[harmonic transition-state theory on optB88-vdW//rev-vdW-DF2] the reaction SiClF* → SiCl* + F* on Si-terminated C54-TiSi2(111) (remark: the same calculation in rev-vdW-DF2 missed its lab check on barriers): log10 k_f(200 °C) in s⁻¹ = 3.7, log10 k_f(300 °C) in s⁻¹ = 5.2, log10 k_f(400 °C) in s⁻¹ = 6.4, 300 °C reverse rate constant per site at unit coverages, log10(k/s⁻¹) = 8.7
[harmonic transition-state theory on r²SCAN+rVV10//rev-vdW-DF2] dissociation of adsorbed SiClF into adsorbed SiF and an adsorbed Cl atom on Si-terminated IrSi(011) (axes b < a < c) (remark: the same calculation in rev-vdW-DF2 missed its lab check on barriers): log10 k_f(200 °C) in s⁻¹ = 7.5, log10 k_f(300 °C) in s⁻¹ = 8.5, log10 k_f(400 °C) in s⁻¹ = 9.1, 300 °C reverse rate constant per site at unit coverages, log10(k/s⁻¹) = 8.8
[harmonic transition-state theory on r²SCAN+rVV10//rev-vdW-DF2] the reaction RuCl(CO)3* + AlH3Cl* → RuHCl(CO)3* + AlH2Cl* on Ru(0001) (remark: the same calculation in rev-vdW-DF2 missed its lab check on barriers; only an estimate, as no saddle converged): log10 of the forward reaction rate per site in s⁻¹ at unit coverages and 200 °C = -0.6, log10 of the forward reaction rate per site in s⁻¹ at unit coverages and 300 °C = 1.9, log10 of the forward reaction rate per site in s⁻¹ at unit coverages and 400 °C = 3.6
[harmonic transition-state theory on rev-vdW-DF2] cyclo[C(CHCH₃)CHCHCHCH]* to CH₃CHC(CH)CHCHCH* over Si-terminated CoSi₂(111) (remark: this method missed its lab check on barriers): log10 k_f(200 °C) in s⁻¹ = 3.4, log10 k_f(300 °C) in s⁻¹ = 5.0, log10 k_f(400 °C) in s⁻¹ = 6.1, log10(k_−1/s⁻¹), reverse step, T = 300 °C = 6.8, log₁₀ of the surface reaction probability per collision from the gas phase at 300 °C = -0.1
[harmonic transition-state theory on RPBE//rev-vdW-DF2] loss of one H atom from adsorbed Ti(NH)Cl to the N/Ti-terminated TiN(100) surface, leaving TiNCl* and H* (remark: the barrier may be too low, as DFT didn't follow the whole path): log10 k_f(200 °C) in s⁻¹ = 3.1, log10 k_f(300 °C) in s⁻¹ = 4.8, log10 k_f(400 °C) in s⁻¹ = 5.9, 300 °C reverse rate constant per site at unit coverages, log10(k/s⁻¹) = 11.6
[harmonic transition-state theory on rev-vdW-DF2] dissociation of CCCC* into CCC* and C* on Ni-terminated δ-Ni₂Si(100) (lattice parameters b < a < c) (remark: this method missed its lab check on barriers): log10 k_f(200 °C) in s⁻¹ = -7.3, log10 k_f(300 °C) in s⁻¹ = -3.8, log10 k_f(400 °C) in s⁻¹ = -1.4, 300 °C reverse rate constant per site at unit coverages, log10(k/s⁻¹) = 3.8
[harmonic transition-state theory on optB88-vdW//rev-vdW-DF2] decomposition of surface-bound CH₂C(CH)CH₂ to surface-bound CH₂C(C)CH₂ and hydrogen adatom on Mo(111) (remark: the same calculation in rev-vdW-DF2 missed its lab check on barriers): log10 k_f(200 °C) in s⁻¹ = 9.4, log10 k_f(300 °C) in s⁻¹ = 10.0, log10 k_f(400 °C) in s⁻¹ = 10.5, 300 °C reverse rate constant per site at unit coverages, log10(k/s⁻¹) = 5.1
[harmonic transition-state theory on r²SCAN+rVV10//rev-vdW-DF2] reaction Hhfac* → hfac* + H* on Rh(211), Hhfac: hexafluoroacetylacetone (enol), hfac: hexafluoroacetylacetonate (remark: the same calculation in rev-vdW-DF2 missed its lab check on barriers; the slab's lower magnetic state isn't used): log10 k_f(200 °C) in s⁻¹ = 4.9, log10 k_f(300 °C) in s⁻¹ = 6.4, log10 k_f(400 °C) in s⁻¹ = 7.4, 300 °C reverse rate constant per site at unit coverages, log10(k/s⁻¹) = 2.8, log₁₀ of the surface reaction probability per collision from the gas phase at 300 °C = 0.0
[harmonic transition-state theory on r²SCAN+rVV10//rev-vdW-DF2] Ta((CH₃)₃CN)(NH)* → Ta(NH)* + (CH₃)₃CN* on the N-terminated ε-TaN(101̄1) surface (remark: the same calculation in rev-vdW-DF2 missed its lab check on barriers; the saddle has no imaginary mode on a rigid slab): log10 k_f(200 °C) in s⁻¹ = -1.8, log10 k_f(300 °C) in s⁻¹ = 0.6, log10 k_f(400 °C) in s⁻¹ = 2.3, 300 °C reverse rate constant per site at unit coverages, log10(k/s⁻¹) = 0.2
[harmonic transition-state theory on r²SCAN+rVV10//rev-vdW-DF2] decomposition of surface-bound CH₂CHCCH to surface-bound CHCHCCH and hydrogen adatom on Ir(211) (remark: the same calculation in rev-vdW-DF2 missed its lab check on barriers): log10 k_f(200 °C) in s⁻¹ = 7.5, log10 k_f(300 °C) in s⁻¹ = 8.5, log10 k_f(400 °C) in s⁻¹ = 9.2, 300 °C reverse rate constant per site at unit coverages, log10(k/s⁻¹) = 4.8, log₁₀ of the surface reaction probability per collision from the gas phase at 300 °C = 0.0
[harmonic transition-state theory on r²SCAN+rVV10//rev-vdW-DF2] the reaction Al(C2H5)3Cl* → Al(C2H5)2Cl* + C2H5* on Al/Sc-terminated Al3Sc(111) (remark: the same calculation in rev-vdW-DF2 missed its lab check on barriers): log10 k_f(200 °C) in s⁻¹ = 8.6, log10 k_f(300 °C) in s⁻¹ = 9.3, log10 k_f(400 °C) in s⁻¹ = 9.8, 300 °C reverse rate constant per site at unit coverages, log10(k/s⁻¹) = 2.6
[harmonic transition-state theory on rev-vdW-DF2] the reaction W((CH3)3CN)2(N(CH3)2)2* → W(CH3C(CH2)(CH3)N)((CH3)3CN)(N(CH3)2)2* + H* on W(110) (remark: this method missed its lab check on barriers): log10 k_f(200 °C) in s⁻¹ = 8.5, log10 k_f(300 °C) in s⁻¹ = 9.3, log10 k_f(400 °C) in s⁻¹ = 9.8, 300 °C reverse rate constant per site at unit coverages, log10(k/s⁻¹) = 2.5, log₁₀ of the surface reaction probability per collision from the gas phase at 300 °C = 0.0
[harmonic transition-state theory on optB88-vdW//rev-vdW-DF2] decomposition of surface-bound SiI₂CH₃ to surface-bound SiICH₃ and iodine adatom on Cu(111) (remark: the same calculation in rev-vdW-DF2 missed its lab check on barriers; the saddle is mainly another motion than the bond's breaking; further bonds break past the saddle): log10 k_f(200 °C) in s⁻¹ = 7.2, log10 k_f(300 °C) in s⁻¹ = 8.5, log10 k_f(400 °C) in s⁻¹ = 9.4, 300 °C reverse rate constant per site at unit coverages, log10(k/s⁻¹) = 13.1
[harmonic transition-state theory on optB88-vdW//rev-vdW-DF2] the reaction PH3* → PH2* + H* on Si-terminated tetragonal MoSi2(112) (remark: the same calculation in rev-vdW-DF2 missed its lab check on barriers; the saddle has no imaginary mode on a rigid slab): log10 k_f(200 °C) in s⁻¹ = 9.3, log10 k_f(300 °C) in s⁻¹ = 9.6, log10 k_f(400 °C) in s⁻¹ = 9.8, 300 °C reverse rate constant per site at unit coverages, log10(k/s⁻¹) = 1.7, log₁₀ of the surface reaction probability per collision from the gas phase at 300 °C = -1.0
[harmonic transition-state theory on optB88-vdW//rev-vdW-DF2] elementary step CHCHC(O)CHCCHC* + * → CCHCCHCO* + C₂H₂* on Ni(111) (remark: the same calculation in rev-vdW-DF2 missed its lab check on barriers): log10 k_f(200 °C) in s⁻¹ = 6.8, log10 k_f(300 °C) in s⁻¹ = 7.9, log10 k_f(400 °C) in s⁻¹ = 8.7, 300 °C reverse rate constant per site at unit coverages, log10(k/s⁻¹) = 3.8
[harmonic transition-state theory on rev-vdW-DF2] Cl loss from adsorbed SiCl₂ to give SiCl* and Cl* on the Ni/Si termination of NiSi(111) in the presence of preadsorbed Si (13.0 atoms nm⁻²), supercell area of 1.16 nm² (remark: this method missed its lab check on clean surfaces' barriers): log10 k_f(200 °C) in s⁻¹ = 6.7, log10 k_f(300 °C) in s⁻¹ = 7.8, log10 k_f(400 °C) in s⁻¹ = 8.5, 300 °C reverse rate constant per site at unit coverages, log10(k/s⁻¹) = 6.1, log₁₀ of the surface reaction probability per collision from the gas phase at 300 °C = 0.0
[harmonic transition-state theory on r²SCAN+rVV10//rev-vdW-DF2] reaction Al(C2H5)(Cp)* → Al(C2H5)* + (Cp)* on Al/Rh-terminated RhAl(110) (remark: the same calculation in rev-vdW-DF2 missed its lab check on barriers): log10 k_f(200 °C) in s⁻¹ = 9.7, log10 k_f(300 °C) in s⁻¹ = 10.4, log10 k_f(400 °C) in s⁻¹ = 10.9, 300 °C reverse rate constant per site at unit coverages, log10(k/s⁻¹) = 10.2
[harmonic transition-state theory on RPBE//rev-vdW-DF2] fragmentation of adsorbed Al(CH₃)₃Cl into Al(CH₃)₂Cl and CH₃ adspecies on Al-terminated RuAl(100) (remark: an adsorbate has partly split; only an estimate, as no saddle converged): log10 k_f(200 °C) in s⁻¹ = 10.0, log10 k_f(300 °C) in s⁻¹ = 10.6, log10 k_f(400 °C) in s⁻¹ = 11.0
[harmonic transition-state theory on rev-vdW-DF2] formation of iPr-amd* and SiCl₃* from SiCl₃N(C(CH₃)(NCH(CH₃)₂))(CH(CH₃)₂)* on the NiSi₂(111) surface terminated by Si atoms, iPr-amd: N,N'-diisopropylacetamidinate (remark: this method missed its lab check on barriers; a lower, chelated state may have been missed; the saddle is mainly another motion than the bond's breaking): log10 k_f(200 °C) in s⁻¹ = 2.9, log10 k_f(300 °C) in s⁻¹ = 4.3, log10 k_f(400 °C) in s⁻¹ = 5.2
[harmonic transition-state theory on r²SCAN+rVV10//rev-vdW-DF2] MoO(H₂O)N_ads → MoON_ads + H₂O_ads on Mo₂N(001) (β phase, Mo/N surface termination) (remark: the same calculation in rev-vdW-DF2 missed its lab check on barriers): log10 k_f(200 °C) in s⁻¹ = 6.8, log10 k_f(300 °C) in s⁻¹ = 7.9, log10 k_f(400 °C) in s⁻¹ = 8.6, 300 °C reverse rate constant per site at unit coverages, log10(k/s⁻¹) = 9.3
[harmonic transition-state theory on r²SCAN+rVV10//rev-vdW-DF2] reaction Rh(CH₂CHCH₂)₃* → Rh(CH₂CHCH₂)₂* + CH₂CHCH₂* on Si-terminated MnP-type RhSi(011) (axes b < a < c) (remark: the same calculation in rev-vdW-DF2 missed its lab check on barriers; no saddle, and the path may rise further): log10 k_f(200 °C) in s⁻¹ = 9.6, log10 k_f(300 °C) in s⁻¹ = 10.2, log10 k_f(400 °C) in s⁻¹ = 10.6, 300 °C reverse rate constant per site at unit coverages, log10(k/s⁻¹) = -10.6, log₁₀ of the surface reaction probability per collision from the gas phase at 300 °C = 0.0
[harmonic transition-state theory on r²SCAN+rVV10//rev-vdW-DF2] fragmentation of adsorbed Ta(CH₃O)₅ into Ta(CH₃O)₄ and CH₃O adspecies on Al-terminated Al₃Ta(110) (remark: the same calculation in rev-vdW-DF2 missed its lab check on barriers; no saddle, as the path falls straight to the products): log10 k_f(200 °C) in s⁻¹ = 6.3, log10 k_f(300 °C) in s⁻¹ = 7.2, log10 k_f(400 °C) in s⁻¹ = 7.8, 300 °C reverse rate constant per site at unit coverages, log10(k/s⁻¹) = 7.0, log₁₀ of the surface reaction probability per collision from the gas phase at 300 °C = 0.0
[harmonic transition-state theory on rev-vdW-DF2] *SiCl₂F₂ → *SiCl₂F + *F on NbSi₂(101̄2) (Si-terminated) (remark: this method missed its lab check on barriers): log10 k_f(200 °C) in s⁻¹ = 2.9, log10 k_f(300 °C) in s⁻¹ = 4.5, log10 k_f(400 °C) in s⁻¹ = 5.6, 300 °C reverse rate constant per site at unit coverages, log10(k/s⁻¹) = 0.6, log₁₀ of the surface reaction probability per collision from the gas phase at 300 °C = -9.1
[harmonic transition-state theory on RPBE//rev-vdW-DF2] *Al(N(CH₃)₂)3Cl → *Al(N(CH₃)₂)3 + *Cl on NiAl(110) (Al/Ni termination): log10 k_f(200 °C) in s⁻¹ = 10.0, log10 k_f(300 °C) in s⁻¹ = 10.7, log10 k_f(400 °C) in s⁻¹ = 11.2, 300 °C reverse rate constant per site at unit coverages, log10(k/s⁻¹) = 5.7